DFT results

Task: estimate the r²SCAN+rVV10 result for the band of the C-H stretch of CH3 bonded to C (one mode per cell) at the reacting site after the step Hf(NEtMe)4 → Hf(NEtMe)3* + NEtMe* on bare Ge(100), with buckled dimers (p(2×2)) (1.3 nm² cell) (remark: the product may have lower forms).
Answer: average length of the stretching bonds 1.094 angstrom and bond-parallel Cartesian force constant k∥ between the two bonded atoms 29.7 eV/Å²

Task: estimate the rev-vdW-DF2 result for the step BH3* → BH2* + H* on hfac-precovered Ru(0001) (1.3 hfac/nm²) (1.59 nm² cell, hfac: hexafluoroacetylacetonate) (remark: this method missed its lab check on clean surfaces' barriers; the clean surface's cell may differ in width).
Answer: change in transition-state energy from the clean surface, with both energies relative to the gas -0.06 eV